Computed values

[Mn(C2H3O2)(H2O)5]2+ in water, octahedral, quintet, ligand bound by 1 carboxyl O; ligand, in any protonation state: acetate by B3LYP-D4/C-PCM with no outer waters -> bond distance between the manganese centre and the carboxyl O donor atom 1.858 Å, min. Mn–water bond length 1.970 Å, longest Mn–O(H2O) bond 2.202 Å